crystal; case; functional; remark; segregation energy from the same sort of site in bulk RuAl (negative if bound) at the most stable site [eV]
Co_Al at the Σ5(310)[001] STGB in RuAl (CsCl structure); with 1.18 solute atoms per square nanometre; GGA-PBEsol; not checked against measurements; -0.41